Calculated properties

* 2H-MoS2 (P63/mmc) with Os on 4.17% of the Mo sites (7.7×10²⁰ cm⁻³), bulk layered crystal, periodic array of neutral dopants, at the undoped r2SCAN+rVV10 lattice, site symmetry mm2: r²SCAN+rVV10 (remark: not checked against measurements) strain along the c axis if the cell were allowed to relax -0.089 %, fractional change in lattice spacing normal to c if the supercell were relaxed 0.094 %, ratio of linear lattice strain to dopant concentration, ε/N 0.43 Å3, calculated strain-induced band-gap shift (dopant lattice strain only) -0.006 eV